Simulation summary

## silicon aluminum oxynitride glass (Al/(Si+Al) = 0.42, N/(N+O) = 0.47)
r2SCAN+rVV10 results
remark: a learned potential made the glass
density: 2.94 g/cm³

## silicon calcium oxynitride glass (Ca/(Si+Ca) = 0.07, N/(N+O) = 0.51)
r2SCAN+rVV10 results
remark: a learned potential made the glass
density: 2.70 g/cm³

## Ge$_{0.27}$Te$_{0.26}$Se$_{0.26}$S$_{0.21}$ glass
r2SCAN+rVV10 results
remark: a learned potential made the glass
density: 4.268 g/cm³
Young's modulus: 18.584 GPa
mean coordination: 2.573
mean bond length: 2.424 Å
formation energy: -0.143 eV/atom

## Ge$_{0.26}$Se$_{0.57}$S$_{0.17}$ glass
r2SCAN+rVV10 results
remark: a learned potential made the glass
density: 3.85 g/cm³

## amorphous Al37Si34La29 oxide
r2SCAN+rVV10 results
remark: a learned potential made the glass
density: 4.062 g/cm³
Young's modulus: 89.204 GPa
mean coordination of the cations: 5.083
mean bond length: 2.050 Å
formation energy: -3.325 eV/atom

## non-crystalline Co–Ta (50 at.% Co and 50 at.% Ta)
r2SCAN results
remark: a learned potential made the glass
density: 13.9 g/cm³

## amorphous Ge33Si8S30Se29
r2SCAN+rVV10 results
remark: a learned potential made the glass
density: 3.67 g/cm³

## amorphous Si62Zr21Ca12Zn5 oxide
r2SCAN+rVV10 results
remark: a learned potential made the glass
density: 3.265 g/cm³
Young's modulus: 76.699 GPa
mean coordination of the cations: 4.662
mean bond length: 1.888 Å
formation energy: -3.114 eV/atom

## silicon magnesium oxynitride glass (Mg/(Si+Mg) = 0.12, N/(N+O) = 0.59)
r2SCAN+rVV10 results
remark: a learned potential made the glass
density: 2.89 g/cm³

## Hf$_{0.55}$Y$_{0.36}$Al$_{0.09}$O$_{1.775}$ glass
r2SCAN+rVV10 results
remark: a learned potential made the glass
density: 7.53 g/cm³

## Ge$_{0.34}$Te$_{0.4}$Se$_{0.26}$ glass
r2SCAN+rVV10 results
remark: a learned potential made the glass
density: 4.961 g/cm³
Young's modulus: 19.519 GPa
mean coordination: 2.707
mean bond length: 2.549 Å
formation energy: -0.043 eV/atom

## aluminum zirconium barium oxynitride glass (Zr/(Al+Zr+Ba) = 0.25, Ba/(Al+Zr+Ba) = 0.2, N/(N+O) = 0.13)
r2SCAN+rVV10 results
remark: a learned potential made the glass
density: 4.278 g/cm³
Young's modulus: 100.759 GPa
mean coordination of the cations: 5.273
mean bond length: 2.186 Å
formation energy: -3.081 eV/atom

## amorphous Hf76Al24 oxynitride with 50% N
r2SCAN+rVV10 results
remark: a learned potential made the glass
density: 8.84 g/cm³

## La$_{0.6}$Al$_{0.21}$Hf$_{0.19}$O$_{1.595}$ glass
r2SCAN+rVV10 results
remark: a learned potential made the glass
density: 6.33 g/cm³

## Si$_{0.85}$Al$_{0.08}$Ti$_{0.07}$O$_{1.96}$ glass
a learned potential results
density: 2.222 g/cm³
number density: 65.194 atoms/nm³
mean coordination of the cations: 4.013

## Ti$_{0.54}$Ta$_{0.46}$O$_{2.23}$ glass
r2SCAN+rVV10 results
remark: a learned potential made the glass
density: 5.966 g/cm³
Young's modulus: 106.619 GPa
mean coordination of the cations: 5.601
mean bond length: 1.948 Å
formation energy: -3.151 eV/atom